Computed values

Task: estimate the HSE06 on r2SCAN geometries result for a Ga atom (bonded to 4 O; 2.07 Å from the defect) at an O vacancy (charge +2; the missing O was bonded to 3 In and 1 Ga; nearest metals Ga at 2.1 Å, In at 2.3 Å, In at 2.6 Å, In at 2.6 Å and Ga at 3.3 Å) in amorphous InGaZnO4 of low density (5.53 g/cm³) (remark: such values missed their lab check; a learned potential made the glass; includes a lasting rearrangement of the glass).
Answer: quadrupole coupling C_Q of ⁷¹Ga 24.6 MHz

Task: estimate the LAK on r2SCAN geometries result for a Ga atom (bonded to 4 O; 3.83 Å from the defect) at interstitial H (charge -1; as H on metal; nearest metals Ga at 1.6 Å, Ga at 2.5 Å, Zn at 2.8 Å, Zn at 2.9 Å and Zn at 3.4 Å) in amorphous InGaZnO_x (In/Ga/Zn molar ratio 1/3/2) (remark: such values missed their lab check; a learned potential made the glass; usually not the lowest form at this charge; includes a lasting rearrangement of the glass).
Answer: quadrupole coupling C_Q of ⁷¹Ga -12.1 MHz